According to CCSD(T)//ωB97X-D3(BJ), the gas-phase EI fragmentation pathway OsOCl + e⁻ → OsCl + O⁺ + 2e⁻ (remark: not checked against measurements; some of this molecule's thresholds have a large triples correction) has a thermodynamic threshold energy at 0 K of 19.63 eV.

According to HISS, F on O's site in amorphous In-Zn oxide (In:Zn = 1:3) (at an O site originally bonded to Zn at 1.96 Å, Zn at 1.96 Å, Zn at 1.99 Å, In at 2.18 Å, Fermi level at the conduction band minimum, against ½F2 and ½O2) (remark: a learned potential made the glass; not checked against measurements; one site in one model; may include the glass's own relaxation) has a formation energy of the defect in the +1 charge state of -0.88 eV and a formation energy of the defect in the -1 charge state of 1.78 eV.